Computed values

Formula	Symmetry	System	Method	Remark	Result
Hf$_4$Ti$_2$SiGe$_3$	Amm2, #38	-	PET-OMat-S (machine-learned potential)	-	atomic volume 17.9 Å³ per atom
Ru$_2$Co$_2$CuAl$_5$	P4/mmm, #123	(110) surface plane, film thickness 8.4 Å	r²SCAN+rVV10	doubtful: it includes the strain energy of another functional's geometry	specific surface energy 2.37 J/m²
dicesium uranium hexabromide (Cs2UBr6)	Fm-3m, No. 225	-	hybrid DFT (HSE06)	-	calculated E$_{gap}$ (HOMO-LUMO) 3.050 eV; max. atomic spin moment m$_s$ 2.046 μ_B
Ti$_4$In$_2$C	I4$_1$/amd, #141	Zr on the Ti site (13-fold site), on 1 of 16 sublattice sites	HSEsol	-	electronic density of states near the Fermi level (within about 0.4 eV) 0.559 states/eV per atom
D022 NbAl$_3$	-	(100) surface plane, film thickness 3.8 Å	DFT (PBEsol)	-	specific surface energy 2.19 J/m²
beta-Al$_2$TiO$_5$	-	Ru on the Al site, on 1 of 12 sublattice sites	BEEF-vdW	-	net spin magnetic moment per cell 0.999 μ_B; max. atomic spin moment m$_s$ 0.773 μ_B
CaScB$_4$	P6/mmm, #191	-	WC	-	electronic density of states near the Fermi level (within about 0.4 eV) 0.254 states/eV per atom
Ta$_3$Sn	Pm$\bar{3}$n, #223	Bi on the Sn site, 25% Bi-doped	HISS	-	electronic density of states near the Fermi level (within about 0.4 eV) 0.613 states/eV per atom